Calculated properties

According to LDA, Ge on the As site (Ge_As) in ordered GaP0.75As0.25 in #156 (site fraction 1/4) (remark: doubtful) has a net spin moment of the cell of 0.031 μB and a largest spin moment on one atom of 0.003 μB. At the PET-OMAD-S (machine-learned potential) level, MoNb (010) in #65 (6.9-Å-thick slab) shows a surface energy of 2.59 J/m2. According to PET-MAD-S 1.6 (machine-learned potential), CrB-type scandium monosilicide (100) (7.9-Å-thick slab) has a surface energy of 1.92 J/m2. At the PET-OMat-S (machine-learned potential) level, the (010) surface of SiSn in Imm2 (3.7 Å film, hydrogen-capped) shows a surface energy relative to the bulk and H2 molecules of 0.144 J/m². At the PET-MAD-S 1.6 (machine-learned potential) level, Mg5Li3 in #229 shows a bulk modulus of 30 GPa. According to PBEsol, Sn8AuPd (010) in #21 (5.8-Å-thick slab) (remark: doubtful) has a density of states within about 0.2 eV of the Fermi level of 0.208 states/eV per atom. At the PBEsol level, a slab model of the (110) surface of VScSi4 (approximately 8 Å thick, indexed in the ordered unit cell, with Y on the outermost Sc sites) (remark: doubtful: the cells may differ in a second way, such as a distortion that only some of them made, so their differences needn't come from the stated change) shows a mean distance to the nearest neighbour of 2.441 Å, a height between the outermost atoms of 7.436 Å and a distance from a replaced site to the nearest atom of the rest of the film of 2.785 Å. At the PET-OMat-S (machine-learned potential) level, W2Ti in #12 shows a volume of 16.1 Å³/atom. According to LDA, Ge2SiC in #160 has a lattice constant a of 3.528 Å and a lattice constant c of 17.66 Å. According to GFN1-xTB (tight binding), ordered In0.6Al0.4P in #44 has a shear modulus (Hill average) of 29.99 GPa, a Young's modulus (Hill average) of 78.53 GPa, a highest zone-centre vibration of the computed cell of 400.4 cm⁻¹, a Poisson's ratio (Hill average) of 0.309, a Vickers hardness (empirical estimate) of 4.528 GPa and a longitudinal speed of sound in a polycrystal of 5.343 km/s. According to PBE, the (001) surface of rock-salt ZnO in Fm-3m (10.8 Å film) has an electron affinity of 4.47 eV. Experimentally, ZnO (wurtzite, P63mc) has an electron affinity of 4.35 eV. At the HSE06 level, pyrite-type osmium disulfide (001) in #205 (11.3-Å-thick slab) shows a calculated band gap of 1.16 eV. Experiment gives bulk OsS2 (Pa-3) an optical gap of 2.0 eV (300 K, direct). At the MS2 level, cubic gallium phosphide (110) (9.7-Å-thick slab) shows a calculated band gap of 1.26 eV. In the lab, bulk GaP (F-43m) shows a band gap of 2.26 eV (approximate). According to HSE06@PBE, a free-standing 2D crystal of BiSbTe3 in #10 (1-layer) has an electron affinity of 4.05 eV. According to PET-OMat-S+D3(BJ) (machine-learned potential), wurtzite cadmium telluride (11-20) (11.7-Å-thick slab) has a surface energy of 0.33 J/m2. According to r2SCAN+rVV10, the neutral S vacancy (V_S) (site 2 of 4) in ordered Mo0.75W0.25S2 in #44 (24-site supercell, all Δμ = 0 relative to the elemental phases) (remark: doubtful: it includes the strain energy of another functional's geometry) has a formation energy of 3.35 eV. At the LAK level, Ti on the W site (Ti_W) in SnMn2W in #225 (25% Ti-doped) (remark: doubtful: the cells may be in different spin or electronic states, so their differences needn't come from the stated change) shows a density of states within about 0.4 eV of the Fermi level of 0.318 states/eV per atom. At the LDA level, a neutral Li interstitial defect (Li_i) in periclase (magnesium oxide) (in the oxygen-rich limit, using a cell of 54 atoms) shows a formation energy of 5.27 eV. According to AM05, NaAlSi in P4/nmm has a calculated band gap of 0.00 eV. In the lab, it shows a band gap of 0 eV (a metal, no gap). According to PBE, the (100) surface of Na5ClBr4 in I4/mmm (4.2 Å film) has an ionization energy of 6.20 eV. According to Stillinger-Weber (force field), Zn8Cd2Te3S3Se4 in #6 has a shear modulus (Hill average) of 31.73 GPa, a Young's modulus (Hill average) of 83.01 GPa, a highest zone-centre vibration of the computed cell of 423.3 cm⁻¹, an energy of mixing from CdZn4S3Se2 and CdZn4Te3Se2 in the Cm structure of 8.787 meV/atom, a Poisson's ratio (Hill average) of 0.308 and a longitudinal speed of sound in a polycrystal of 4.679 km/s. At the EAM (force field) level, Au2Pd (001) in #63 (8.2-Å-thick slab) shows a surface energy of 1.21 J/m2. According to MACE-MPA-0 (machine-learned potential), substitutional Bi (Bi_Te) in trigonal tellurium in #154 (site fraction 1/27) (remark: doubtful) has a substitution energy of -0.45 eV. According to PBE, TaAgK2S4 in #70 has a formation energy of -1.04 eV/atom.